First-principles data

| compound | case | method | remark | result |
|---|---|---|---|---|
| Nb at the coincidence-site interface formed by Ru(0001) and low (α) quartz SiO2(0001) with O termination | one solute per 0.82 nm² of interface, lattice-matched at 13:4 surface cells with a 13.9° twist, mismatch strain of -0.9% and -0.9% taken up by SiO2 | r²SCAN | not checked against measurements; an idealized interface, with no sites tried inside the SiO2; may depend strongly on the coverage; the fracture surfaces are metastable; the bare oxygen-rich face may have a lower form | surface segregation energy, substitutional solute in bulk Ru to the Ru fracture surface, negative if bound -0.47 eV |
| In atom at the [1-100]-axis symmetric tilt grain boundary on the (11-24) plane of hcp Ru | one segregated atom for every 0.65 nm² of boundary | r²SCAN | not checked against measurements; the host has moments that may be an artifact | solute segregation energy at the fracture surface, lowest-energy site of both surfaces, relative to a substitutional site in bulk Ru (negative means attraction to the surface) -3.00 eV |
| Mg at the Ru(0001)/N-terminated WC-type TaN(0001) coincidence interface | one solute per 1.01 nm² of interface, lattice-matched at 16:13 surface cells with a 13.9° twist, mismatch strain of 2.2% and 2.2% taken up by TaN | r²SCAN | not checked against measurements; an idealized interface, with no sites tried inside the TaN; the fracture surfaces are metastable | ΔE_seg^s, bulk Ru substitutional site → TaN fracture surface (negative if segregation is favored) -3.05 eV |